Computed values

Within MACE-MPA-0 (machine-learned potential), CaZnO2 (R3m) (remark: without LO-TO splitting) is found to have a highest zone-center phonon of 481 cm⁻¹.